Computed values

the reaction Ru(acac)(CO)2* → Ru(CO)2* + acac* on Ru(10-15), acac: acetylacetonate / harmonic transition-state theory on rev-vdW-DF2 (remark: this method missed its lab check on barriers; the barrier may be too low, as DFT didn't follow the whole path) / lg(k_fwd/s⁻¹) at 200 °C: 9.3 / lg(k_fwd/s⁻¹) at 300 °C: 9.9 / lg(k_fwd/s⁻¹) at 400 °C: 10.3 / log10 of the reverse rate constant in s⁻¹ at 300 °C, per site at unit coverages: 5.4
reaction Ir(hfac)(CO)2* → Ir(CO)2* + hfac* on Ir(111) precovered with 6.2 CH3 per nm², 1.61 nm² cell, hfac: hexafluoroacetylacetonate / harmonic transition-state theory on optB88-vdW//rev-vdW-DF2 (remark: the same calculation in rev-vdW-DF2 missed its lab check on clean surfaces' barriers; the barrier may be too high, as the path starts above the reactants' lowest state; may be too fast, as any rise to the separated fragments isn't counted) / lg(k_fwd/s⁻¹) at 200 °C: -10.1 / lg(k_fwd/s⁻¹) at 300 °C: -6.1 / lg(k_fwd/s⁻¹) at 400 °C: -3.2 / log10 of the unblocked reaction probability per gas-surface encounter at 300 °C (no blocking by the layer): -10.1
reaction Rh(EtCp)(cod)* → Rh(cyclo[CCH2CH2CHCHCH2CH2CH])(EtCp)* + H* on Rh(211) precovered with 11.2 H per nm², 1.78 nm² cell, cod: 1,5-cyclooctadiene / harmonic transition-state theory on optB88-vdW//rev-vdW-DF2 (remark: the same calculation in rev-vdW-DF2 missed its lab check on clean surfaces' barriers; an adsorbate's ring lies on the surface, and has nearly left its metal; the barrier may be too high, as the path starts above the reactants' lowest state; may be too fast, as any rise to the separated fragments isn't counted) / lg(k_fwd/s⁻¹) at 200 °C: 4.2 / lg(k_fwd/s⁻¹) at 300 °C: 5.7 / lg(k_fwd/s⁻¹) at 400 °C: 6.8
reaction CO2* → CO* + O* on Mo(321) precovered with 9.0 CO per nm², A = 1.11 nm² / harmonic transition-state theory on r2SCAN+rVV10//rev-vdW-DF2 (remark: the same calculation in rev-vdW-DF2 missed its lab check on clean surfaces' barriers; the layer rearranges into a higher form than its reference, and a lower one may exist; the layer has a lower arrangement that the search missed; the barrier may be far too high, as the path may not begin at the reactant's lowest pose; the search may have missed a lower arrangement of the layer) / lg(k_fwd/s⁻¹) at 200 °C: 7.0 / lg(k_fwd/s⁻¹) at 300 °C: 8.2 / lg(k_fwd/s⁻¹) at 400 °C: 9.1